We ran r2SCAN on In at the Σ7 symmetric tilt grain boundary of bcc Mo with boundary plane (321) and tilt axis [$\bar{1}$11] (one solute per 0.93 nm² of boundary area) (remark: not checked against measurements) and found that its E(solute at its most stable site on either fracture surface) − E(solute on a substitutional site in bulk Mo) is -2.48 eV.

When Pd at the coincidence interface of Mo(110) with Ta-terminated WC-type TaN(0001) (one solute atom per 1.05 nm², matched at 15:14 surface cells, rotated by 0.4°, TaN strained by 1.4% and -0.7%) is calculated with r2SCAN (remark: not checked against measurements; an idealized interface, with no sites tried inside the TaN; the host has moments that may be an artifact), the solute free-surface segregation energy, TaN fracture surface vs bulk Mo substitutional site (negative if favourable) is -2.03 eV.